{"compound": "bare Mo(110) versus amorphous Si3N4 with 4.3 NH2 and 4.3 NH per nm²", "system": "initial uptake of MoCl5 after the inhibitor acetylacetone (enol) (100 Pa; a layer with a one-molecule gap in each cell wherever it stays), precursor at 10 Pa", "method": "transition-state theory on optB88-vdW//r2SCAN+rVV10 (no better than guessing on published processes)", "remark": "r2SCAN+rVV10 missed its lab check on sticking probabilities; first steps on ideal surfaces, not a film's selectivity; one patch of a glass that a learned potential made; the slab has a lower form; this approach missed its lab check on selectivity; uptake on Mo(110) may be too high; uptake on Si3N4 may be too high", "log10[uptake rate on Mo(110) / uptake rate on Si₃N₄] at 400 °C": 7.3, "log10[uptake rate on Mo(110) / uptake rate on Si₃N₄] at 550 °C": 7.0}